Computed values

Task: estimate the r²SCAN result for the (100) surface of Sr2Pd2Ge (space group Fdd2) (ending in half a plane of Ge over Sr).
Answer: work function Φ 2.95 eV

Task: estimate the r²SCAN result for the (10-1) surface of YRuO4 (space group #14) (terminated by 2 O over O, from the bulk band edges).
Answer: electron affinity (EA) 5.94 eV

Q: What does r²SCAN give for the (100) surface of CsTaB2O6 (space group Pmn21) (ending in O over O and B)?
A: The out-of-plane displacement of outer oxygen atoms (positive away from the slab centre) is -0.10 Å.

Q: What does r²SCAN give for the neutral Si vacancy (V_Si) in orthorhombic PdSi (Si-rich limit)?
A: The defect formation enthalpy ΔH_f is 0.57 eV.

Q: What does r2SCAN+rVV10 with HSE06 band edges give for the Cl vacancy (V_Cl) in WO2Cl2 (space group #26) (remark: further charges may be stable)?
A: The free-to-bound emission linewidth at 300 K (hole capture in charge state 0) is 0.52 eV.

Task: estimate the r2SCAN with HSE06 band edges result for Pr substituting for Ca (Pr_Ca) in CNAS (Ca3Al3NbSi2O14) (remark: further charges may be stable).
Answer: zero-phonon line for hole capture in charge state 0 4.24 eV, Franck–Condon shift for hole capture at charge 0 1.20 eV, average phonon energy for hole capture in charge state 0 72 meV, lower bound on the electron–phonon coupling strength (Huang–Rhys S) for hole capture at defect charge 0 16.7, classical barrier for nonradiative hole capture in charge state 0 1.94 eV and E_em (radiative h⁺ capture, initial charge 0) 3.04 eV

Task: estimate the r²SCAN result for N substituting for O adjacent to F substituting for O (N_O–F_O) in HfSiO4 (space group #141) (remark: F_O–N_O(+5) may not be converged; the host may rearrange around F_O–N_O(+5)).
Answer: transition level ε(5+/3+) measured from the VBM -0.45 eV

Q: What does r2SCAN with HSE06 band edges give for the O vacancy (V_O) in Ca4Ta2O9 (space group #14) (site 4e, (x, y, z) = (0.2, 0.7, 0.63), μ limit with the lowest defect E_form)?
A: The defect formation energy at mid-gap is -0.69 eV.